Computed values

HSE06@PBE run on HgZn2Te3 (mercury zinc telluride) (#156) finished: calculated band gap = 1.10 eV
PW91 run on Ru, (10-10) slab, approximately 12 Å thick, with Fe on the outermost Ru sites finished: calculated band gap = 0.00 eV
PBE run on CsLiTeO4(100) (#82), 9.1 Å thick film finished: calculated band gap = 2.64 eV
rev-vdW-DF2 run on Co2NiCl5Br (#8) (remark: doubtful: the gap is so narrow that the bands may be crossed or inverted) finished: calculated band gap = 0.10 eV